Calculated properties

Formula	System	Method	Remark	Result
SiH₂I₂ adsorbed on Si-terminated tetragonal MoSi₂(112) precovered with 2.4 (CH₃)₃CN per nm²	supercell area of 1.65 nm²	rev-vdW-DF2	this method missed its lab check on clean surfaces	adsorption energy (negative if bound) -0.43 eV
adsorbed SiH₃CH₃ on the silicon-terminated (110) surface of Mo₃Si already bearing 3.7 PF₃ per square nanometer	supercell area of 1.35 nm²	r²SCAN+rVV10//rev-vdW-DF2	the same calculation in rev-vdW-DF2 missed its lab check on clean surfaces; the layer rearranges into a higher form than its reference, and a lower one may exist	adsorption energy (negative if bound) -1.11 eV; change in adsorption energy from the clean surface (positive if weaker) 0.43 eV